PBE0 predicts that the complex formed by an O interstitial and Ge at the Y position in cubic Y2O3 [Ia-3, no. 206] (remark: the host may rearrange around Ge_Y–O_i(+3)) has a (+3/+2) defect level above the top of the valence band of 1.02 eV.

HSE06 gives Ge on Si's site next to vanadium (V, which isn't a vacancy) on Si's site in 4H-SiC [P63mc] a net spin moment at charge +1 of 0 μ_B, a net spin moment at charge 0 of 1 μ_B and a net spin moment at charge -1 of 2 μ_B.

HSE06 predicts that the monoclinic SnP2O6 (100) surface [P2_1/c, no. 14] (outermost layer Sn, subsurface O, from the bulk band edges) has an ionization energy of 7.13 eV.

HSE06 predicts that a S vacancy in monoclinic ZnCu2SiTe2S2 [C2, no. 5] has an acceptor ionization energy (0/−1) of 1.07 eV, a (0/−1) defect level below the bottom of the conduction band of 0.71 eV, a (−1/−2) defect level above the top of the valence band of 1.44 eV and a (−1/−2) defect level below the bottom of the conduction band of 0.34 eV.

r2SCAN+rVV10 with HSE06 band edges gives Tm vacancy in CsTmZnSe3 [Cmcm] (remark: further charges may be stable) a luminescence band width at 300 K for capture of an electron by the defect with charge -2 of 0.36 eV.

r2SCAN with HSE06 band edges predicts that O vacancy in Cd2BeO3 [Cmc21] (site 4a at 0 0.41 0.16) (remark: further charges may be stable) has a number of unpaired electrons (q = +2) of 0.00, a number of unpaired electrons (q = +1) of 1 and a number of unpaired electrons (q = 0) of 0.00.

HSE06 gives the complex formed by Zn at the Al position and Ga at the Al position in α-Al2O3 (remark: some electrons of Ga_Al–Zn_Al(-3) may be the host's own) a net spin moment at charge -3 of 0 μ_B.

r2SCAN gives the tetragonal Ag6SiO8S (001) surface [I4_1/amd, no. 141] (outermost layer 4 Ag, subsurface 4 O and, on the other side, outermost layer 4 O, subsurface Ag) a mean specific surface energy of 0.90 J m⁻² and a mean tensile surface stress averaged over in-plane directions of 0.2 N/m.